{"formula": "IrZr", "sg": "No. 63", "case": "Fuchs–Sondheimer p = 0, no grain-boundary scattering, averaged over orientations", "xc": "r²SCAN + SOC + a Boltzmann size-effect model", "remark": "not checked against measurements; its bulk resistivity comes from a calculation that missed its lab check", "thin-film resistivity at 295 K and 5 nm thickness [uOhm cm]": 58.2, "thin-film resistivity at 295 K and 10 nm thickness [uOhm cm]": 43.3, "thin-film resistivity at 295 K and 20 nm thickness [uOhm cm]": 35.1, "thin-film resistivity at 295 K and 50 nm thickness [uOhm cm]": 30.2}
{"formula": "Re₃N", "sg": "No. 187", "case": "monocrystalline with (112̄0) top facet, current flow along [11̄00], zero surface specularity", "xc": "r²SCAN + a Boltzmann size-effect model", "remark": "not checked against measurements; its bulk resistivity comes from a calculation that missed its lab check", "thin-film resistivity at 295 K and 5 nm thickness [uOhm cm]": 27.9, "thin-film resistivity at 295 K and 10 nm thickness [uOhm cm]": 22.3, "thin-film resistivity at 295 K and 20 nm thickness [uOhm cm]": 19.4}
{"formula": "AuCu3-type Sn₃La", "case": "monocrystalline with (110) top facet, current flow in the plane of that facet and normal to [001], zero surface specularity", "xc": "r²SCAN + a Boltzmann size-effect model", "remark": "not checked against measurements; its bulk resistivity comes from a calculation that missed its lab check; the lattice has imaginary phonons at 295 K in one or more functionals", "thin-film resistivity at 295 K and 5 nm thickness [uOhm cm]": 34.8, "thin-film resistivity at 295 K and 10 nm thickness [uOhm cm]": 30.7, "thin-film resistivity at 295 K and 20 nm thickness [uOhm cm]": 28.7}
{"formula": "body-centered cubic V", "case": "monocrystalline with (111) top facet, current flow along [101̄], zero surface specularity", "xc": "r²SCAN + a Boltzmann size-effect model", "remark": "the mean free path is too short for Boltzmann transport to be reliable", "thin-film resistivity at 295 K and 5 nm thickness [uOhm cm]": 32.5, "thin-film resistivity at 295 K and 10 nm thickness [uOhm cm]": 30.9, "thin-film resistivity at 295 K and 20 nm thickness [uOhm cm]": 30.2}
{"formula": "MoPt", "sg": "Pmma", "case": "(001) top surface, current in that plane and perpendicular to [010], single crystal with fully diffuse surfaces", "xc": "r²SCAN + a Boltzmann size-effect model", "remark": "not checked against measurements; its bulk resistivity comes from a calculation that missed its lab check", "thin-film resistivity at 295 K and 5 nm thickness [uOhm cm]": 21.3, "thin-film resistivity at 295 K and 10 nm thickness [uOhm cm]": 18.7, "thin-film resistivity at 295 K and 20 nm thickness [uOhm cm]": 17.3}
{"formula": "Ni5Al3", "sg": "Cmmm", "case": "(001) top surface, current in that plane and perpendicular to [110], single crystal with fully diffuse surfaces, with the a axis shorter than b", "xc": "r²SCAN + a Boltzmann size-effect model", "remark": "not checked against measurements; its bulk resistivity comes from a calculation that missed its lab check", "thin-film resistivity at 295 K and 5 nm thickness [uOhm cm]": 29.8, "thin-film resistivity at 295 K and 10 nm thickness [uOhm cm]": 22.1, "thin-film resistivity at 295 K and 20 nm thickness [uOhm cm]": 18.0}
{"formula": "FeB-type TiSi", "case": "Fuchs–Sondheimer p = 0, no grain-boundary scattering, averaged over orientations", "xc": "r²SCAN + a Boltzmann size-effect model", "remark": "not checked against measurements; its bulk resistivity comes from a calculation that missed its lab check", "thin-film resistivity at 295 K and 5 nm thickness [uOhm cm]": 48.7, "thin-film resistivity at 295 K and 10 nm thickness [uOhm cm]": 35.3, "thin-film resistivity at 295 K and 20 nm thickness [uOhm cm]": 27.9, "thin-film resistivity at 295 K and 50 nm thickness [uOhm cm]": 23.2}
{"formula": "CoMo₂B₂", "sg": "No. 71", "case": "monocrystalline with (110) top facet, current flow along [11̄1], zero surface specularity", "xc": "r²SCAN + a Boltzmann size-effect model", "remark": "not checked against measurements; its bulk resistivity comes from a calculation that missed its lab check", "thin-film resistivity at 295 K and 5 nm thickness [uOhm cm]": 35.4, "thin-film resistivity at 295 K and 10 nm thickness [uOhm cm]": 29.2, "thin-film resistivity at 295 K and 20 nm thickness [uOhm cm]": 26.1}
{"formula": "AlTi₂C MAX phase", "case": "Fuchs–Sondheimer p = 0, no grain-boundary scattering, averaged over orientations", "xc": "RPBE + a Boltzmann size-effect model", "remark": "not checked against measurements; its bulk resistivity comes from a calculation that missed its lab check", "thin-film resistivity at 295 K and 5 nm thickness [uOhm cm]": 46.3, "thin-film resistivity at 295 K and 10 nm thickness [uOhm cm]": 32.8, "thin-film resistivity at 295 K and 20 nm thickness [uOhm cm]": 25.4, "thin-film resistivity at 295 K and 50 nm thickness [uOhm cm]": 21.0}
{"formula": "Ni₄YB", "sg": "No. 191", "case": "Fuchs–Sondheimer p = 0, no grain-boundary scattering, averaged over orientations", "xc": "r²SCAN + a Boltzmann size-effect model", "remark": "not checked against measurements; its bulk resistivity comes from a calculation that missed its lab check", "thin-film resistivity at 295 K and 5 nm thickness [uOhm cm]": 42.9, "thin-film resistivity at 295 K and 10 nm thickness [uOhm cm]": 32.7, "thin-film resistivity at 295 K and 20 nm thickness [uOhm cm]": 27.3, "thin-film resistivity at 295 K and 50 nm thickness [uOhm cm]": 24.1}
{"formula": "L10 ZnPt", "case": "Fuchs–Sondheimer p = 0, no grain-boundary scattering, averaged over orientations", "xc": "RPBE + a Boltzmann size-effect model", "remark": "not checked against measurements; its bulk resistivity comes from a calculation that missed its lab check", "thin-film resistivity at 295 K and 5 nm thickness [uOhm cm]": 13.4, "thin-film resistivity at 295 K and 10 nm thickness [uOhm cm]": 8.98, "thin-film resistivity at 295 K and 20 nm thickness [uOhm cm]": 6.47, "thin-film resistivity at 295 K and 50 nm thickness [uOhm cm]": 4.79}
{"formula": "Ni2ZrAl", "sg": "Fm-3m", "case": "(001) top surface, current along [110], single crystal with fully diffuse surfaces", "xc": "RPBE + a Boltzmann size-effect model", "remark": "not checked against measurements; its bulk resistivity comes from a calculation that missed its lab check; the lattice has imaginary phonons at 295 K in one or more functionals", "thin-film resistivity at 295 K and 5 nm thickness [uOhm cm]": 64.2, "thin-film resistivity at 295 K and 10 nm thickness [uOhm cm]": 61.7, "thin-film resistivity at 295 K and 20 nm thickness [uOhm cm]": 60.5}
{"formula": "CaAg", "sg": "Cmcm", "case": "(110) top surface, current along [001], single crystal with fully diffuse surfaces", "xc": "r²SCAN + a Boltzmann size-effect model", "remark": "not checked against measurements; its bulk resistivity comes from a calculation that missed its lab check", "thin-film resistivity at 295 K and 5 nm thickness [uOhm cm]": 13.2, "thin-film resistivity at 295 K and 10 nm thickness [uOhm cm]": 10.5, "thin-film resistivity at 295 K and 20 nm thickness [uOhm cm]": 9.05}
{"formula": "Co₂YSi₂", "sg": "No. 139", "case": "monocrystalline with (001) top facet, current flow in the plane of that facet and normal to [100], zero surface specularity", "xc": "r²SCAN + a Boltzmann size-effect model", "remark": "not checked against measurements; its bulk resistivity comes from a calculation that missed its lab check", "thin-film resistivity at 295 K and 5 nm thickness [uOhm cm]": 33.8, "thin-film resistivity at 295 K and 10 nm thickness [uOhm cm]": 26.1, "thin-film resistivity at 295 K and 20 nm thickness [uOhm cm]": 21.4}
{"formula": "Ga₂Au", "sg": "No. 225", "case": "Fuchs–Sondheimer p = 0, no grain-boundary scattering, averaged over orientations", "xc": "r²SCAN + a Boltzmann size-effect model", "remark": "not checked against measurements; its bulk resistivity comes from a calculation that missed its lab check", "thin-film resistivity at 295 K and 5 nm thickness [uOhm cm]": 20.4, "thin-film resistivity at 295 K and 10 nm thickness [uOhm cm]": 15.4, "thin-film resistivity at 295 K and 20 nm thickness [uOhm cm]": 12.8, "thin-film resistivity at 295 K and 50 nm thickness [uOhm cm]": 11.2}
{"formula": "V₃B₄", "sg": "No. 71", "case": "monocrystalline with (010) top facet, current flow in the plane of that facet and normal to [100], zero surface specularity", "xc": "r²SCAN + a Boltzmann size-effect model", "remark": "not checked against measurements; its bulk resistivity comes from a calculation that missed its lab check", "thin-film resistivity at 295 K and 5 nm thickness [uOhm cm]": 20.2, "thin-film resistivity at 295 K and 10 nm thickness [uOhm cm]": 15.3, "thin-film resistivity at 295 K and 20 nm thickness [uOhm cm]": 12.8}
{"formula": "Li", "sg": "Fm-3m", "case": "(111) top surface, current along [10-1], single crystal with fully diffuse surfaces", "xc": "r²SCAN + a Boltzmann size-effect model", "thin-film resistivity at 295 K and 5 nm thickness [uOhm cm]": 18.1, "thin-film resistivity at 295 K and 10 nm thickness [uOhm cm]": 13.7, "thin-film resistivity at 295 K and 20 nm thickness [uOhm cm]": 11.2}
{"formula": "NiSi", "sg": "Pmmn", "case": "(010) top surface, current along [100], single crystal with fully diffuse surfaces, with the a axis shorter than b", "xc": "r²SCAN + a Boltzmann size-effect model", "remark": "not checked against measurements; its bulk resistivity comes from a calculation that missed its lab check", "thin-film resistivity at 295 K and 5 nm thickness [uOhm cm]": 23.5, "thin-film resistivity at 295 K and 10 nm thickness [uOhm cm]": 17.8, "thin-film resistivity at 295 K and 20 nm thickness [uOhm cm]": 14.5}
{"formula": "AlTi₂N", "sg": "No. 194", "case": "monocrystalline with (101̄1) top facet, current flow in the plane of that facet and normal to [1̄21̄0], zero surface specularity", "xc": "r²SCAN + a Boltzmann size-effect model", "remark": "not checked against measurements; its bulk resistivity comes from a calculation that missed its lab check", "thin-film resistivity at 295 K and 5 nm thickness [uOhm cm]": 35.5, "thin-film resistivity at 295 K and 10 nm thickness [uOhm cm]": 29.7, "thin-film resistivity at 295 K and 20 nm thickness [uOhm cm]": 26.6}
{"formula": "face-centered cubic Pb", "case": "monocrystalline with (111) top facet, current flow along [101̄], zero surface specularity", "xc": "r²SCAN + a Boltzmann size-effect model", "remark": "the phonons aren't converged; the lattice has imaginary phonons at 295 K in one or more functionals", "thin-film resistivity at 295 K and 5 nm thickness [uOhm cm]": 26.5, "thin-film resistivity at 295 K and 10 nm thickness [uOhm cm]": 21.9, "thin-film resistivity at 295 K and 20 nm thickness [uOhm cm]": 19.7}
{"formula": "Ag₂CaGe₂", "sg": "No. 139", "case": "Fuchs–Sondheimer p = 0, no grain-boundary scattering, averaged over orientations", "xc": "r²SCAN + SOC + a Boltzmann size-effect model", "remark": "not checked against measurements; its bulk resistivity comes from a calculation that missed its lab check", "thin-film resistivity at 295 K and 5 nm thickness [uOhm cm]": 27.4, "thin-film resistivity at 295 K and 10 nm thickness [uOhm cm]": 20.0, "thin-film resistivity at 295 K and 20 nm thickness [uOhm cm]": 16.0, "thin-film resistivity at 295 K and 50 nm thickness [uOhm cm]": 13.5}
{"formula": "Hf2PbC", "sg": "P63/mmc", "case": "(10-10) top surface, current along [-12-10], single crystal with fully diffuse surfaces", "xc": "r²SCAN + a Boltzmann size-effect model", "remark": "not checked against measurements; its bulk resistivity comes from a calculation that missed its lab check", "thin-film resistivity at 295 K and 5 nm thickness [uOhm cm]": 22.5, "thin-film resistivity at 295 K and 10 nm thickness [uOhm cm]": 17.6, "thin-film resistivity at 295 K and 20 nm thickness [uOhm cm]": 14.9}
{"formula": "B2 PdSc", "case": "Fuchs–Sondheimer p = 0, no grain-boundary scattering, averaged over orientations", "xc": "RPBE + a Boltzmann size-effect model", "remark": "not checked against measurements; its bulk resistivity comes from a calculation that missed its lab check; the phonons aren't converged", "thin-film resistivity at 295 K and 5 nm thickness [uOhm cm]": 18.7, "thin-film resistivity at 295 K and 10 nm thickness [uOhm cm]": 14.5, "thin-film resistivity at 295 K and 20 nm thickness [uOhm cm]": 12.3, "thin-film resistivity at 295 K and 50 nm thickness [uOhm cm]": 11.1}
{"formula": "Ni2Si", "sg": "Pnma", "case": "averaged over orientations, single crystal with fully diffuse surfaces", "xc": "r²SCAN + a Boltzmann size-effect model", "remark": "not checked against measurements; its bulk resistivity comes from a calculation that missed its lab check", "thin-film resistivity at 295 K and 5 nm thickness [uOhm cm]": 29.9, "thin-film resistivity at 295 K and 10 nm thickness [uOhm cm]": 24.0, "thin-film resistivity at 295 K and 20 nm thickness [uOhm cm]": 20.9, "thin-film resistivity at 295 K and 50 nm thickness [uOhm cm]": 19.1}